Calculated properties

We ran r²SCAN on Al$_2$Cu$_3$La (space group Cmmm, no. 65) and found that its C$_{11}$ is 175 GPa, its C$_{12}$ is 72.7 GPa, its C$_{13}$ is 53.4 GPa, its C$_{22}$ is 149 GPa, its C$_{23}$ is 74.4 GPa and its C$_{33}$ is 194 GPa.

We ran r2SCAN+rVV10 shifted to the HSE06 gap on C$_{13}$H$_{11}$N$_3$O$_2$S (space group P-1, no. 2) and found that its photon energy at which the direct absorption coefficient reaches 1 μm⁻¹ is 4.10 eV, its computed absorption onset energy minus bandgap is 0.08 eV, its photon energy at which the direct absorption coefficient reaches 10 μm⁻¹ is 4.33 eV, its 589 nm absorption coefficient due to k-conserving transitions is 0.00 per μm and its maximum theoretical PV efficiency for a 0.5-micrometer-thick absorber (direct absorption only) is 0.0 %.